First-principles data

TiSnPt2Se8 in P3m1 by rVV10 → density of electronic states g(E) within roughly 0.4 eV on either side of the Fermi level 0.305 states/eV per atom